Computed values

At the HSE06 level, a Zn-on-Ga antisite paired with substitutional Si on the Ga site in indium gallium zinc oxide InGaZnO4 (space group P2/m, No. 10) (Ga and Zn ordered in rows, charge +1, spin 1/2, about C1 symmetry) shows a net spin on all the Ga atoms of -0.01 electrons, a net spin on all the In atoms of 0.00 electrons, a net spin on all the O atoms of 1.01 electrons, a net spin on all the Si atoms of 0.00 electrons and a net spin on all the Zn atoms of 0.01 electrons.
At the transition-state theory on HSE06-D3(BJ)//r2SCAN+rVV10 level, the reaction O-H* + AlHMe2 → O-AlMe2* + H2 (first ligand exchange) on α-cristobalite SiO2(101) surface with 4.9 single silanol groups/nm² (1.63 nm² cell) (remark: r2SCAN+rVV10 missed its lab check on barriers) shows a log10 of the rate constant of crossing the barrier in s⁻¹ (from the adsorbed state, 100 °C) of 4.5, a log10 of the rate constant of crossing the barrier in s⁻¹ (from the adsorbed state, 200 °C) of 6.3, a log10 of the rate constant of crossing the barrier in s⁻¹ (from the adsorbed state, 300 °C) of 7.4 and a log10 of the rate constant of crossing the barrier in s⁻¹ (from the adsorbed state, 400 °C) of 8.2.
At the rev-vdW-DF2//r2SCAN+rVV10 level, the reaction [C6H5N]H* + AlEt3 → [C6H5N]AlEt2* + C2H6 (AlEt3 = triethylaluminium) at a full inhibitor layer of aniline (bound by aniline → C6H6N* + ½ H2; 1.9 per nm²) on clean Ru(0001) surface (1.57 nm² cell) (remark: not checked against measurements; a higher saddle may lie on the way) shows a transition-state energy (relative to the separated reactants) of -0.53 eV and an activation barrier (from the adsorbed state) of 1.06 eV.
According to r2SCAN+rVV10, SnCl4 adsorbed on amorphous HfO2 with 6.7 OH per nm² (coverage 0.84 per nm², intact) (remark: one small patch, and a learned potential made the glass) has a shortest bond from adsorbate Cl to surface Hf of 2.77 Å, a shortest bond from adsorbate Sn to surface O of 2.11 Å, a shortest hydrogen bond (O-H···Cl, from the surface's H to the acceptor) of 2.21 Å and a largest change in Sn-Cl bond length on adsorption of 0.193 Å.
At the rev-vdW-DF2 level, Rh(211) with adsorbed POF3 (remark: this method missed its lab check on binding energies; some starts fell apart, so it may be short-lived) shows a harmonic free energy of adsorption at 10 Pa (200 °C) of 0.39 eV, a harmonic free energy of adsorption at 10 Pa (300 °C) of 0.64 eV and a harmonic free energy of adsorption at 10 Pa (400 °C) of 0.89 eV.
According to PBEsol ΔSCF on r2SCAN geometries, substitutional P on the C site in 4H-SiC (4H polytype, charge +1, on the C site with 4 Si at 1.89 Å, atom: Si with 3 C at 1.85 Å and 1 P at 2.15 Å, 2.1 Å from the defect) (remark: such values missed their lab check; the frozen core may make Si's shifts 10 to 20% too large) has a core-level Si 2p binding-energy shift (relative to the same site in the perfect crystal) of 0.41 eV and a core-level Si 2p binding-energy shift (relative to the mean over Si's sites in the perfect crystal) of 0.39 eV.